AcHg2NaF8 (P2/m) / r²SCAN / formation energy -2.8 eV per atom
IrRh2CoO8 (P2/m) / r2SCAN+U / electrons per atom (filled shells, Co 3d) 7.1 / band centre from the Fermi level (filled shells, Co 3d) -3.27 eV / electrons per atom (filled shells, Rh 4d) 7.0 / band centre from the Fermi level (filled shells, Rh 4d) -3.61 eV / electrons per atom (filled shells, Ir 5d) 6.4 / band centre from the Fermi level (filled shells, Ir 5d) -4.44 eV
HfCuSr2S5 (Cmc2_1) / r²SCAN / bulk modulus 54 GPa
Au2MgSc3 (Pmc2_1) / r²SCAN / states at the Fermi level per eV per atom of its element (Sc 3d) 0.85 / states at the Fermi level per eV per atom of its element (Au 5d) 0.054
Zn3PdRh2Zr3 (P-62m) / r²SCAN / states at the Fermi level 0.63 per eV per atom
Pt3PdNi4 (P4mm) / r²SCAN / mean Bader basin volume (Ni) 10.2 Å³ / mean Bader basin volume (Pd) 14.5 Å³ / mean Bader basin volume (Pt) 16.3 Å³
Ni15Co2La2 (R-3m) / r²SCAN / quadrupole coupling size (Co) 2.39 MHz / highest NQR line (Co) 0.512 MHz
Sc2Fe3Si (R-3m) / r²SCAN / resistivity times mean free path along worst axis 28.7 ×10⁻¹⁶ Ω m²
CrRh3S4 (P-43m) / r²SCAN / magnetic moment 0.0 μB per atom
Mn3Si (Fm-3m) / r²SCAN / interband ε2 (3 eV) 25 / interband ε2 (5 eV) 7.9
Ni5Mo (P-62m) / r²SCAN / wavelength (dip in reflectance) 670 nm / reflectance (dip in reflectance) 59 %
OsTi4Hf (C2/m) / r²SCAN / reflectance (450 nm) 55 % / reflectance (550 nm) 53 % / reflectance (633 nm) 51 % / reflectance (650 nm) 51 %
GaZn2Rh4Ge (P4/mmm) / r²SCAN / resistivity times mean free path along worst axis 21.5 ×10⁻¹⁶ Ω m²
Cs2Mg(SeO4)2·6H2O Tutton's salt / r²SCAN / shear modulus 8.5 GPa / Young's modulus 22.8 GPa / Poisson ratio 0.34 / density 2.96 g/cm³ / hydrostatic bulk modulus 24.2 GPa / universal anisotropy index 0.99
Ti2MnO5 (C2/c) / HSE06 / computed band gap 2.5 eV
C13H13ClN4O (P-1) / HSE06 / computed least direct gap 3.59 eV / computed band gap with spin-orbit coupling 3.58 eV
Ta2Be17 (R-3m) / r²SCAN / interband ε2 (0.5 eV) 31 / interband ε2 (0.75 eV) 37 / interband ε2 (1 eV) 35 / interband ε2 (1.25 eV) 29 / interband ε2 (1.5 eV) 24 / interband ε2 (2 eV) 17
MgNiRh14 (P4/mmm) / r²SCAN / mean spins with what they induce (Ni) 2.23 μB
CsSCN (Pnma) / r2SCAN+rVV10 / computed least direct gap 4.65 eV
As3Se4 (C2/m) / r2SCAN+rVV10 / mean Bader basin volume (As) 18.8 Å³ / mean Bader basin volume (Se) 26.4 Å³
MnAgAsS3 (P4_322) / r²SCAN / nearest neighbours (As–S) 2.25 Å / nearest neighbours (Mn–S) 2.49 Å / nearest neighbours (Ag–S) 2.60 Å
Nb2Eu4Na2K2O13 (C2/c) / r²SCAN / electrons per atom (filled shells, Nb 4d) 2.6 / band centre from the valence band top (filled shells, Nb 4d) -4.07 eV / electrons per atom (filled shells, O 2p) 4.9 / band centre from the valence band top (filled shells, O 2p) -2.48 eV
Cs8OCl3F3 (R-3m) / r2SCAN+rVV10 / nearest neighbours (Cs–O) 2.86 Å / nearest neighbours (Cs–F) 3.00 Å / nearest neighbours (Cs–Cl) 3.41 Å
hexagonal-diamond germanium / r²SCAN / computed least direct gap 0.10 eV
MnNiRhAl (F-43m) / r²SCAN / electrons per atom (filled shells, Al 3p) 2.5 / band centre from the Fermi level (filled shells, Al 3p) -3.98 eV
AgSc6Te2 (P-62m) / r²SCAN / hydrostatic bulk modulus 74.4 GPa
AcBa2RbF8 (I-4m2) / r2SCAN shifted to the HSE06 gap / onset of direct absorption at 1 per μm 8.78 eV / computed onset above band gap 0.17 eV / onset of direct absorption at 10 per μm 9.49 eV / direct absorption at 589 nm 0.00 per μm / efficiency of an ideal solar cell 0.5 μm thick by direct absorption 0.0 %
PdAu2Bi (P4/mmm) / r²SCAN / width of hyperbolic range 0.00 eV / mean interband ε2 from 800 to 2500 nm 32
ZnCu3Pt (C2/m) / r²SCAN / field gradient Vzz (Zn) 3.26 ×10²¹ V/m² / field gradient's asymmetry (Zn) 0.40 / quadrupole coupling size (Zn) 9.61 MHz / highest NQR line (Zn) 2.80 MHz
C27H18Br2 (C2) / r2SCAN+rVV10 / formation energy 0.1 eV per atom
Pd6RhNi (P4/mmm) / r²SCAN / field gradient Vzz (Ni) -9.47 ×10²¹ V/m² / field gradient's asymmetry (Ni) 0.00 / quadrupole coupling size (Ni) 37.1 MHz / highest NQR line (Ni) 18.5 MHz / field gradient Vzz (Rh) -1.40 ×10²¹ V/m² / field gradient's asymmetry (Rh) 0.00
NbHfSb (Pnma) / r²SCAN / reflectance (450 nm) 47 % / reflectance (550 nm) 52 % / reflectance (633 nm) 53 % / reflectance (650 nm) 53 %